Computed values

[LAK on r²SCAN geometries] InGaZnO4 in a low-density amorphous state at 5.53 g/cm³, Zn atom (neighbours O at 1.90, 2.00, 2.02 and 2.11 Å; H at 1.78 Å; nearest metal Ga at 2.83 Å; 1.78 Å from the defect) at interstitial H (charge 0; as H on metal; nearest metals Zn at 1.8 Å, Zn at 1.8 Å, Zn at 2.5 Å, Zn at 2.6 Å and Ga at 2.8 Å) (remark: a learned potential made the glass; the structure isn't a minimum in HSE06; this form is never the stable one in HSE06): local s spin magnetization inside the PAW sphere = -0.013 electrons, p component of the local spin magnetization in the PAW sphere = -0.007 electrons, d contribution to the atomic spin moment inside the PAW sphere = 0.088 electrons